Calculated properties

An O_i-Si_La pair in hexagonal La2O3 (P-3m1, #164) (charge 0, spin 1/2, about C1 symmetry, nucleus: La with 7 O at 2.37 to 2.72 Å, 2.49 Å from the atom with the most spin) was studied in hybrid DFT (HSE06) (remark: this charge is never the stable one; the isotropic part lacks core polarization), where its ¹³⁹La A-tensor principal component (smallest in magnitude) equals 45.5 MHz, its lanthanum-139 principal hyperfine constant A2 (second largest in magnitude) equals 45.6 MHz and its lanthanum-139 principal hyperfine constant Azz (largest in magnitude) equals 132 MHz.